According to DFT-r2SCAN, Sm2Mn3Sb4S12 in C2/m (remark: in its own antiferromagnetic order; 4f moments left out) has a magnetization M of 0.00 μB per atom.
According to RPBE, B1 manganese monoxide (remark: in its own antiferromagnetic order) has a magnetization M of 0.00 μB per atom.